First-principles data

Compound	Space group	Case	Functional	Remark	Result
monoclinic Au₈Cu₄Bi	C2/m, no. 12	neutral Bi-on-Au antisite defect (site 2 of 4), 26-atom cell	r²SCAN	-	DOS near EF (about ±0.4 eV) 0.341 states/eV per atom
tetragonal ScZn₂Ga	P4/mmm, no. 123	substitutional In on the Ga site, 1 in 8	r²SCAN	-	DOS near EF (about ±0.4 eV) 0.511 states/eV per atom
trigonal BaCaIrZn₆	P3m1, no. 156	-	HSE06	-	DOS near EF (about ±0.4 eV) 0.377 states/eV per atom
orthorhombic Zr₂ScRhCu₂Al₃	Amm2, no. 38	-	r²SCAN	doubtful: the average over energy may be far from the value at the Fermi level itself, and can even change the other way	DOS near EF (about ±0.4 eV) 0.720 states/eV per atom
Pt3Al	I4/mcm	Ni substituting for Al, 25% Ni	HSE06	-	DOS near EF (about ±0.4 eV) 0.599 states/eV per atom; spin polarization ratio near the Fermi energy -8.81 %; total magnetic moment per cell 1.45 μB; largest atomic spin magnetic moment 1.074 μB
Ta2Si	I4/mcm	Zn substituting for Ta, 1 in 16	PBEsol	-	DOS near EF (about ±0.4 eV) 0.560 states/eV per atom
theta-Al₂Cu	I4/mcm, no. 140	substitutional Sb on the Al site, 6.25% Sb	PBEsol	-	DOS near EF (about ±0.4 eV) 0.302 states/eV per atom
monoclinic Au₃Ag₂In₃	C2/m, no. 12	-	LDA	-	DOS near EF (about ±0.4 eV) 0.310 states/eV per atom
trigonal LaAl₂Si₂	P3̄m1, no. 164	neutral La vacancy, 45-atom cell	LDA	-	DOS near EF (about ±0.4 eV) 0.297 states/eV per atom
orthorhombic La₂Cu₂O₅	Pbam, no. 55	substitutional Ta on the Cu site, 1 in 8	r2SCAN-L	doubtful: the average over energy may be far from the value at the Fermi level itself, and can even change the other way	DOS near EF (about ±0.4 eV) 0.200 states/eV per atom
tetragonal CaZn₂GaSi	I4̄m2, no. 119	substitutional Au on the Ga site, 1 in 5	AM05	-	DOS near EF (about ±0.4 eV) 0.278 states/eV per atom
tetragonal Ti₃O₄	I4/mmm, no. 139	substitutional F on the O site (4-fold site), 1 in 20	r2SCAN+D3(BJ)-ATM	-	DOS near EF (about ±0.4 eV) 0.378 states/eV per atom
monoclinic Hf₂Ti₆C₅	Cm, no. 8	neutral Ti-on-Hf antisite defect (4-fold site), 26-atom cell	r2SCAN+SOC	-	DOS near EF (about ±0.4 eV) 0.469 states/eV per atom
tetragonal Ti₄Ag₃	I4/mmm, no. 139	substitutional Hf on the Ti site (site 1 of 2), 1 in 20	r2SCAN+SOC	-	DOS near EF (about ±0.4 eV) 0.596 states/eV per atom
monoclinic Zr₃TiMoC₅	Cm, no. 8	neutral C vacancy (site 2 of 5), 30-atom cell	r²SCAN	-	DOS near EF (about ±0.4 eV) 0.311 states/eV per atom
BaRh6Ge4	P-6m2	neutral Ge interstitial, 33-atom cell	HSE06	-	DOS near EF (about ±0.4 eV) 0.272 states/eV per atom